Simulation summary

Formula, Symmetry, System, Method, Average outward displacement of the defect's nearest neighbors [Å], Maximum change in position of a host atom [Å]
CoPt6Ni5, "P4/mmm, tetragonal", "neutral Pt monovacancy (V_Pt) (next to 2 Co, 6 Ni and 4 Pt), 48-atom cell", GGA-PBEsol, -0.058, 0.066
Sc5In3N8, "Pmmm, orthorhombic", "neutral Sc monovacancy (V_Sc) (site 1 of 2), 32-atom cell", r²SCAN, 0.172, 0.183